Calculated properties

| Compound | Space group | Case | Method | Result |
|---|---|---|---|---|
| NiZnSn2(10-10) surface | P-3m1, #164 | thickness t = 3.7 Å | PBE | mean NN distance 2.561 angstrom; extent of the slab's atomic coordinates along the surface normal 1.951 angstrom; shortest interatomic distance d_min 2.536 angstrom |
| TiSiO4(1 0 0) surface | Pmn2_1, #31 | thickness t = 5.6 Å | PBEsol | mean NN distance 1.725 angstrom; shortest interatomic distance d_min 1.665 angstrom |
| NiSi | - | (100)-oriented film, ca. 10 Å thick, outermost silicon exchanged for germanium | LDA | mean NN distance 2.269 angstrom; thickness between the outermost atoms 9.516 angstrom; substituent–host nearest-neighbor distance in the film 2.366 angstrom |
| NiCu2(1 0 0) surface | Immm, #71 | thickness t = 6.2 Å | PBEsol | mean NN distance 2.416 angstrom; extent of the slab's atomic coordinates along the surface normal 4.890 angstrom; shortest interatomic distance d_min 2.341 angstrom |
| ordered In0.5Ga0.5N(11-20) surface | P3m1, #156 | thickness t = 8.4 Å | PBEsol | mean NN distance 1.957 angstrom; extent of the slab's atomic coordinates along the surface normal 7.047 angstrom; shortest interatomic distance d_min 1.849 angstrom |
| InAlO3(11-20) surface | R3m, #160 | thickness t = 11.5 Å | PBE | mean NN distance 1.914 angstrom; extent of the slab's atomic coordinates along the surface normal 11.28 angstrom; shortest interatomic distance d_min 1.720 angstrom |
| CoS2(0 0 1) surface | Pa-3, #205 | thickness t = 10.8 Å | PBEsol | mean NN distance 2.173 angstrom; extent of the slab's atomic coordinates along the surface normal 9.412 angstrom; shortest interatomic distance d_min 2.160 angstrom |
| ordered Cd0.8Hg0.2S(11-20) surface | R3m, #160 | thickness t = 4.2 Å | PBE | mean NN distance 2.483 angstrom; extent of the slab's atomic coordinates along the surface normal 2.522 angstrom; shortest interatomic distance d_min 2.481 angstrom |
| TaGe2 | P6222 | (0001) surface, 11.2 Å film | PBEsol | mean NN distance 2.605 angstrom; extent of the slab's atomic coordinates along the surface normal 9.372 angstrom; shortest interatomic distance d_min 2.552 angstrom |
| gamma-InSe | R3m | sheet, 3 layers | PBE+D3(BJ) | mean NN distance 2.660 angstrom; thickness between the outermost atoms 21.98 angstrom; average spacing between neighboring layers 8.301 angstrom |
| CoPtSi2(0 0 1) surface | P2_1, #4 | thickness t = 9.4 Å | PBEsol | mean NN distance 2.336 angstrom; extent of the slab's atomic coordinates along the surface normal 8.403 angstrom; shortest interatomic distance d_min 2.268 angstrom |
| RbO(0 1 0) surface | Immm, #71 | thickness t = 11.9 Å | r2SCAN | mean NN distance 2.142 angstrom; extent of the slab's atomic coordinates along the surface normal 10.27 angstrom; shortest interatomic distance d_min 1.519 angstrom |
| In3P2Sb(1 0 0) surface | I-4m2, #119 | thickness t = 8.6 Å | PBEsol | mean NN distance 2.576 angstrom; extent of the slab's atomic coordinates along the surface normal 7.146 angstrom; shortest interatomic distance d_min 2.508 angstrom |
| GeSnPCl(11-20) surface | R3m, #160 | thickness t = 5.9 Å | PBEsol | mean NN distance 2.476 angstrom; extent of the slab's atomic coordinates along the surface normal 4.430 angstrom; shortest interatomic distance d_min 2.325 angstrom |
| monoclinic ZrO2(0 1 0) surface | P2_1/c, #14 | thickness t = 10.5 Å | PBE | mean NN distance 2.039 angstrom; extent of the slab's atomic coordinates along the surface normal 9.449 angstrom; shortest interatomic distance d_min 1.920 angstrom |
| ScInNb2S4Se4 | Cm, #8 | freestanding sheet, 1-layer-thick film | PBE+D3(BJ) | mean NN distance 2.505 angstrom; thickness between the outermost atoms 3.148 angstrom; length of lattice vector a 7.009 angstrom; unit-cell parameter b 12.94 angstrom |